formula & symmetry & case & functional & computed VBM–CBM gap [eV] \\
\hline
V3FeAl2C2 & P3m1 & +2% biaxial strain in the (0001) plane & r2SCAN & 0.0 \\